Simulation summary

Crystal  Space group  System  Functional  Remark  Result
AsGaIn2P2  P3m1, #156  -  SevenNet-0 (machine-learned potential)  -  enthalpy of formation -0.2 eV atom⁻¹
C54 titanium disilicide  -  (001) surface, 10.6 Å film  AM05  doubtful: it includes the strain energy of another functional's geometry  surface energy σ 2.2 J/m2